Simulation summary

When Ru(EtCp) adsorbed on Ru/Si-terminated CsCl-type RuSi(110) is calculated with RPBE//rev-vdW-DF2 (remark: the same calculation in rev-vdW-DF2 missed its lab check), the energy of formation from Ru(s), CH₄(g) and H₂(g) is 8.05 eV.
When the reaction Ti(CF₃)Cl₃(g) → TiCl₃(g) + CF₃(g) is calculated with ωB97M-V//ωB97X-D3(BJ) (remark: not checked against measurements), the bond strength (BDE, 0 K) is 1.89 eV.
When Sn₅Sr₃ [Cmcm, no. 63] (r2SCAN structure, axes b < a < c) is calculated with r2SCAN+SOC, the areal ballistic conductance for transport normal to the (001) plane is 0.241 ×10¹⁵ S/m², the areal ballistic conductance for transport normal to the (100) plane is 0.168 ×10¹⁵ S/m², the areal ballistic conductance for transport normal to the (010) plane is 0.234 ×10¹⁵ S/m², the areal ballistic conductance for transport normal to the (110) plane is 0.229 ×10¹⁵ S/m², the areal ballistic conductance for transport normal to the (101) plane is 0.200 ×10¹⁵ S/m² and the areal ballistic conductance for transport normal to the (011) plane is 0.244 ×10¹⁵ S/m².
We ran HSE06 (relaxed in HSE06) on a-In-Ga-Zn-O (In:Ga:Zn = 5:1:3) containing an O_i defect (at a site where it rests at charge 0 as a peroxide ion, with O bonded to In at 2.17 Å, In at 2.21 Å, and O bonded to Zn at 2.00 Å, Zn at 2.07 Å, Zn at 2.19 Å, Fermi level at the conduction band minimum, against ½O2) (remark: a learned potential made the glass; not checked against measurements, and a related check on crystals missed; one site in one model) and found that its defect formation energy, q = 0 is 0.82 eV, its defect formation energy, q = -1 is -0.03 eV and its defect formation energy, q = -2 is -1.10 eV.
When an O vacancy near the interface of amorphous Al2O3 on amorphous InGaZn4O7 (4.1 Å into the amorphous Al2O3 from interface 1, at a site bonded to 3 Al) is calculated with HISS (remark: one site in one model; one charge is only metastable; the defect moves or rebonds away from this site; not converged with the cell's size; a lower structure may be missing; the same calculation in HSE06 missed its lab check), the Fermi level above the amorphous InGaZn₄O₇ VBM at which charge states +2 and +1 have equal formation energy is 5.37 eV and the Fermi level above the amorphous InGaZn₄O₇ VBM at which charge states +2 and 0 have equal formation energy is 4.45 eV.
We ran r2SCAN on a pair of C11b MoSi₂(110) leads with 28.2 × 10¹⁴ atoms cm⁻² of O between them (listed from the bottom up, close-packed rows parallel) (remark: an idealized interface; a lower structure may exist) and found that its average Bader charge per O atom in the interlayer is -1.65 e, its nearest-neighbour O–Si spacing (minimum) is 1.58 Å and its nearest-neighbour O–Mo spacing (minimum) is 1.85 Å.
When cubic CTa is calculated with TASK (remark: not checked against measurements), the Fermi surface area (both spin channels included) is 43.8 Å⁻², the average Fermi velocity is 10.8 ×10⁵ m/s and the electronic density of states at the Fermi energy, N(E_F) is 0.282 states/(eV atom).
When the gas-phase ion-pair formation e⁻ + SiMe2(SMe) → SiMe2⁺ + SMe⁻ + e⁻ is calculated with PBE0-D3(BJ)//ωB97X-D3(BJ) (remark: not checked against measurements), the E_th (thermochemical, 0 K) is 8.74 eV.